Calculated properties

## rhombohedral GaSn$_2$Sb (R$\bar{3}$m, #166)
r²SCAN+rVV10 results
mass density: 7.02 g/cc
signed distance to the hull of all other phases (positive above): 281 meV per atom
E$_{coh}$: 3.01 eV/atom
electronic DOS g(E$_F$): 0.50 per eV per atom

## TiRu2P3 (Pnma)
r²SCAN+rVV10 results
mass density: 6.68 g/cc
signed distance to the hull of all other phases (positive above): 83 meV per atom
E$_{coh}$: 5.65 eV/atom
electronic DOS g(E$_F$): 0.47 per eV per atom

## CoSbO2(PO4) (P1)
r²SCAN+U+rVV10 results
mass density: 5.04 g/cc

## orthorhombic Fr$_2$SrCaBi$_2$ (Pmc2$_1$, #26)
r²SCAN+rVV10 results
mass density: 6.23 g/cc

## ScSiBi4 (C2/m)
r²SCAN+rVV10 results
mass density: 8.32 g/cc
signed distance to the hull of all other phases (positive above): 120 meV per atom
E$_{coh}$: 3.38 eV/atom
electronic DOS g(E$_F$): 0.40 per eV per atom

## MnTi3Se6S2 (C2/m)
r²SCAN+rVV10 results
mass density: 4.82 g/cc
signed distance to the hull of all other phases (positive above): 32 meV per atom
E$_{coh}$: 4.55 eV/atom
electronic DOS g(E$_F$): 0.15 per eV per atom

## triclinic Ba$_2$GeSiP$_4$ (P1, #1)
r2SCAN meta-GGA results
mass density: 4.05 g/cc
signed distance to the hull of all other phases (positive above): 232 meV per atom
E$_{coh}$: 3.88 eV/atom

## monoclinic Nb$_2$VSe$_6$S$_3$ (P2$_1$/m, #11)
r²SCAN+D4 results
mass density: 5.42 g/cc
signed distance to the hull of all other phases (positive above): 65 meV per atom
electronic DOS g(E$_F$): 0.23 per eV per atom

## LiO2 (Cccm)
r2SCAN meta-GGA results
mass density: 1.86 g/cc
signed distance to the hull of all other phases (positive above): 89 meV per atom
E$_{coh}$: 3.34 eV/atom

## trigonal WOSe (P312, #149)
r²SCAN+rVV10 results
mass density: 9.60 g/cc
signed distance to the hull of all other phases (positive above): 34 meV per atom
E$_{coh}$: 6.00 eV/atom
electronic DOS g(E$_F$): 0.02 per eV per atom

## orthorhombic Al$_2$Ge$_3$N$_4$ (Pca2$_1$, #29)
r2SCAN meta-GGA results
mass density: 4.52 g/cc
signed distance to the hull of all other phases (positive above): 90 meV per atom
E$_{coh}$: 4.92 eV/atom

## orthorhombic HfPt$_4$Al (Amm2, #38)
r2SCAN meta-GGA results
mass density: 17.42 g/cc
signed distance to the hull of all other phases (positive above): 122 meV per atom
E$_{coh}$: 6.47 eV/atom
electronic DOS g(E$_F$): 0.13 per eV per atom

## cubic AgPb$_3$Se$_3$Br (Pm$\bar{3}$m, #221)
r²SCAN+rVV10 results
mass density: 7.79 g/cc
signed distance to the hull of all other phases (positive above): 178 meV per atom
E$_{coh}$: 3.22 eV/atom
electronic DOS g(E$_F$): 0.16 per eV per atom

## HfIrSiTe6 (P2/m)
r²SCAN+rVV10 results
mass density: 7.11 g/cc
signed distance to the hull of all other phases (positive above): 52 meV per atom
E$_{coh}$: 4.26 eV/atom
electronic DOS g(E$_F$): 0.19 per eV per atom

## hexagonal Al$_2$B (P$\bar{6}$m2, #187)
r2SCAN meta-GGA results
mass density: 2.24 g/cc
signed distance to the hull of all other phases (positive above): 230 meV per atom
E$_{coh}$: 4.26 eV/atom
electronic DOS g(E$_F$): 0.20 per eV per atom

## hexagonal FeCo$_4$Ir (P$\bar{6}$m2, #187)
r2SCAN meta-GGA results
mass density: 11.36 g/cc
signed distance to the hull of all other phases (positive above): 161 meV per atom
E$_{coh}$: 5.03 eV/atom
electronic DOS g(E$_F$): 0.71 per eV per atom

## hexagonal Sc$_7$Pd$_3$H$_8$ (P6$_3$mc, #186)
r2SCAN meta-GGA results
mass density: 4.74 g/cc
signed distance to the hull of all other phases (positive above): 195 meV per atom
E$_{coh}$: 3.90 eV/atom
electronic DOS g(E$_F$): 0.27 per eV per atom

## orthorhombic AgBi$_2$SbO$_6$ (Pbcn, #60)
r²SCAN+rVV10 results
mass density: 8.32 g/cc
signed distance to the hull of all other phases (positive above): 5 meV per atom
E$_{coh}$: 4.13 eV/atom

## Mg2Zn2SiN4 (P-1)
r2SCAN meta-GGA results
mass density: 4.34 g/cc
signed distance to the hull of all other phases (positive above): 16 meV per atom
E$_{coh}$: 4.14 eV/atom

## tetragonal NdTi$_5$Sb (I4/mmm, #139)
r2SCAN meta-GGA results
mass density: 5.75 g/cc
signed distance to the hull of all other phases (positive above): 64 meV per atom
electronic DOS g(E$_F$): 0.82 per eV per atom

## cubic FeF$_3$ (Pm$\bar{3}$m, #221)
r²SCAN+U results
mass density: 3.27 g/cc
measured: FeF3 (R-3c): density = 3.5 g/cm³

## YC (P-6m2)
r²SCAN+rVV10 results
mass density: 5.15 g/cc
signed distance to the hull of all other phases (positive above): 299 meV per atom
E$_{coh}$: 6.20 eV/atom
electronic DOS g(E$_F$): 0.50 per eV per atom

## triclinic Ag₃RuCl₆ (#2)
r²SCAN+rVV10 results
mass density: 4.88 g/cc
signed distance to the hull of all other phases (positive above): 49 meV per atom
E$_{coh}$: 3.09 eV/atom

## tetragonal Bi$_3$O$_2$S$_3$ (I4/mmm, #139)
r²SCAN+D4 results
mass density: 7.61 g/cc
signed distance to the hull of all other phases (positive above): 32 meV per atom